[r2SCAN meta-GGA] NiPt5 [Cmmm, no. 65]: reflectance at 589 nm = 74.69 %, refractive index at 589 nm = 2.249, refractive index at 193 nm = 1.310, extinction coefficient at 193 nm = 1.317
[r2SCAN meta-GGA] CrW3C2N2 [P-6m2]: reflectance at 589 nm = 59.72 %, refractive index at 589 nm = 3.394, refractive index at 193 nm = 2.174
[EV93] Ga4NP3 [P3m1], +2% uniaxial strain along [1-100]: reflectance at 589 nm = 28.04 %, refractive index at 589 nm = 3.236, extinction coefficient at 589 nm = 0.211, refractive index at 193 nm = 1.785, extinction coefficient at 193 nm = 2.794
[r2SCAN meta-GGA] Pt3Ti [Pmmn, no. 59], on the lattice of TiNi3: reflectance at 589 nm = 53.00 %, extinction coefficient at 589 nm = 2.830
[DFT (PBEsol)] Sn5GaMg4 [P4/mmm, no. 123], +1% uniaxial strain along [110]: reflectance at 589 nm = 76.73 %, refractive index at 589 nm = 2.486, extinction coefficient at 589 nm = 5.530, refractive index at 193 nm = 0.216, extinction coefficient at 193 nm = 1.969
[DFT (PBEsol)] CuAu-ordered copper indium sulfide [P-4m2, no. 115], -1% uniaxial strain along [110]: reflectance at 589 nm = 26.63 %, refractive index at 589 nm = 2.858, extinction coefficient at 589 nm = 0.835, refractive index at 193 nm = 1.809, extinction coefficient at 193 nm = 1.792 [expt.: unstrained CuInS2 (chalcopyrite, I-42d): refractive index 2.6]
[TASK] TaZrHfSe6 [R3, no. 146]: reflectance at 589 nm = 36.36 %, refractive index at 589 nm = 3.214, extinction coefficient at 589 nm = 1.564, refractive index at 193 nm = 2.287, extinction coefficient at 193 nm = 1.750
[OFR2] Al6W2Nb [C222, no. 21]: reflectance at 589 nm = 49.37 %, refractive index at 589 nm = 2.319, extinction coefficient at 589 nm = 2.703, refractive index at 193 nm = 1.871, extinction coefficient at 193 nm = 3.219
[TASK] AlNi5Se2 [I4/mmm, no. 139], +1.5% biaxial strain in the (001) plane: reflectance at 589 nm = 56.36 %, refractive index at 589 nm = 2.596, extinction coefficient at 589 nm = 3.296, refractive index at 193 nm = 1.869, extinction coefficient at 193 nm = 1.391
[PBEsol+D3(BJ)] AlBPSb [Pm, no. 6], -3% biaxial strain in the (001) plane: reflectance at 589 nm = 36.49 %, refractive index at 589 nm = 3.901, extinction coefficient at 589 nm = 0.742, refractive index at 193 nm = 1.262, extinction coefficient at 193 nm = 2.764
[DFT (PBEsol)] hexagonal strontium nickelate [P63/mmc, no. 194] (remark: doubtful: two programs disagree under PBEsol): reflectance at 589 nm = 40.04 %, extinction coefficient at 589 nm = 1.545, refractive index at 193 nm = 1.128
[r2SCAN meta-GGA] ordered Cd0.25Zn0.75O [P-4m2, no. 115], -2.25% biaxial strain in the (001) plane: reflectance at 589 nm = 13.19 %, refractive index at 589 nm = 2.003, extinction coefficient at 589 nm = 0.460, refractive index at 193 nm = 1.909, extinction coefficient at 193 nm = 0.498
[DFT (PBEsol)] Nb3MoRu2 [P4/mmm], +1.5% uniaxial strain along [001]: reflectance at 589 nm = 66.33 %, refractive index at 589 nm = 4.143, extinction coefficient at 589 nm = 4.771, refractive index at 193 nm = 0.914, extinction coefficient at 193 nm = 3.069
[DFT (PBEsol)] Sr2Mo3O8 [C2/m] (remark: doubtful: two programs disagree under PBEsol): reflectance at 589 nm = 25.07 %, extinction coefficient at 589 nm = 1.261
[r2SCAN meta-GGA] AlGa3NAs3 [R3m, no. 160]: reflectance at 589 nm = 28.87 %, refractive index at 589 nm = 3.286, extinction coefficient at 589 nm = 0.329, refractive index at 193 nm = 1.744, extinction coefficient at 193 nm = 2.554
[rSCAN] NiV7 [I4/mmm, no. 139]: reflectance at 589 nm = 65.00 %, refractive index at 589 nm = 2.607, extinction coefficient at 589 nm = 4.097, refractive index at 193 nm = 0.704, extinction coefficient at 193 nm = 2.333
[DFT (PBEsol)] Ti4N5 [I4/m], +3.6% shear strain between [110] and [001]: reflectance at 589 nm = 40.34 %, refractive index at 589 nm = 3.082, extinction coefficient at 589 nm = 2.001, refractive index at 193 nm = 2.084, extinction coefficient at 193 nm = 2.081
[MGGAC] Ni7Ta2 [C2/m, no. 12]: reflectance at 589 nm = 59.83 %, refractive index at 589 nm = 3.317, extinction coefficient at 589 nm = 3.793, refractive index at 193 nm = 0.980, extinction coefficient at 193 nm = 2.246
[DFT-LDA] PdGeTe3 [C2/m, no. 12]: reflectance at 589 nm = 46.63 %, refractive index at 589 nm = 3.166, extinction coefficient at 589 nm = 2.525, refractive index at 193 nm = 1.368, extinction coefficient at 193 nm = 1.990
[DFT (PBEsol)] Sn3SeTe2 [I4/mmm, no. 139], on the lattice of Ge3SeTe2: reflectance at 589 nm = 74.87 %, refractive index at 589 nm = 3.003, extinction coefficient at 589 nm = 5.636, refractive index at 193 nm = 1.285, extinction coefficient at 193 nm = 2.319
[DFT (PBEsol)] D022 Pd3Nb, -2.4% biaxial strain in the (001) plane: reflectance at 589 nm = 54.45 %, refractive index at 589 nm = 4.866, extinction coefficient at 589 nm = 2.885, refractive index at 193 nm = 0.923, extinction coefficient at 193 nm = 2.304
[DFT-LDA] TaP [I41md]: reflectance at 589 nm = 46.98 %, refractive index at 589 nm = 4.108, extinction coefficient at 589 nm = 2.213, refractive index at 193 nm = 2.464, extinction coefficient at 193 nm = 2.593
[v2-sregTM] TaNbS4 [P2/m] (remark: doubtful: the result may have an error that comes from the set-up or the analysis): reflectance at 589 nm = 28.99 %, refractive index at 589 nm = 1.648, extinction coefficient at 589 nm = 1.507
[DFT (PBEsol)] Pd4NiPt5 [P4/mmm, no. 123]: reflectance at 589 nm = 75.24 %, refractive index at 589 nm = 1.916, extinction coefficient at 589 nm = 4.738, refractive index at 193 nm = 1.360, extinction coefficient at 193 nm = 1.472
[DFT (PBEsol)] YCaSe2 [R-3m, no. 166], +4.5% biaxial strain in the (0001) plane, other dimensions held: reflectance at 589 nm = 9.619 %, refractive index at 589 nm = 1.710, extinction coefficient at 589 nm = 0.473, refractive index at 193 nm = 1.857, extinction coefficient at 193 nm = 2.056
[PBEsol+D3(BJ)] rhombohedral phosphorus: reflectance at 589 nm = 77.40 %, refractive index at 589 nm = 2.161, extinction coefficient at 589 nm = 5.316, refractive index at 193 nm = 1.313, extinction coefficient at 193 nm = 3.471 [expt.: P (white (yellow), I-43m): refractive index 2.144]
[DFT (PBEsol)] AlGaB4 [Immm]: reflectance at 589 nm = 79.95 %, refractive index at 589 nm = 1.318, extinction coefficient at 589 nm = 4.574, refractive index at 193 nm = 2.353, extinction coefficient at 193 nm = 3.024
[mBEEF] PbGaPt2Mg4 [P-6m2, no. 187], on the lattice of Mg4Pt2GaGe: reflectance at 589 nm = 52.97 %, refractive index at 589 nm = 3.269, extinction coefficient at 589 nm = 3.095, refractive index at 193 nm = 1.346, extinction coefficient at 193 nm = 1.720
[DFT (PBEsol)] Pd2PtFeMn2 [P4mm, no. 99], -1.5% uniaxial strain along [110] (remark: not the ground state): reflectance at 589 nm = 55.18 %, refractive index at 589 nm = 2.878, extinction coefficient at 589 nm = 3.263, refractive index at 193 nm = 1.067, extinction coefficient at 193 nm = 1.786
[r2SCAN meta-GGA] In4Bi [P-3m1], +1.2% shear strain between [0001] and [11-20]: reflectance at 589 nm = 85.50 %, refractive index at 589 nm = 1.668, extinction coefficient at 589 nm = 6.235, refractive index at 193 nm = 0.161, extinction coefficient at 193 nm = 1.908
[HSE06 hybrid DFT] 4H-germanium, +1.5% shear strain between [11-20] and [1-100] (remark: doubtful: the k-mesh, or the interpolation on it, may be too coarse): reflectance at 589 nm = 43.65 %, refractive index at 589 nm = 4.818 [expt.: unstrained Ge (diamond, Fd-3m): refractive index 4 (298 K)]
[v2-sregTM] Pt4LaSi [Cmmm, no. 65]: reflectance at 589 nm = 60.72 %, refractive index at 589 nm = 2.687, extinction coefficient at 589 nm = 3.710, refractive index at 193 nm = 1.803, extinction coefficient at 193 nm = 1.661